When an O vacancy with added 2 H near the interface of amorphous SiO2 on amorphous InGaZnO4 (model 2) (0.5 Å into the amorphous InGaZnO4 from interface 2) is calculated with HISS (remark: one site in one model; the defect moves or rebonds away from this site; a lower structure may be missing; the passivant doesn't stay bonded at the defect; a nearby site is lower; a lower state of another sort isn't counted; includes a wider rearrangement of the stack; an unsure charge correction; not checked against measurements), the binding energy (positive if bound) relative to 2 free H atoms (Fermi level at the VBM of amorphous InGaZnO4) is 10.83 eV and the binding energy (positive if bound) relative to 2 free H atoms (Fermi level at mid-gap of amorphous InGaZnO4) is 7.27 eV.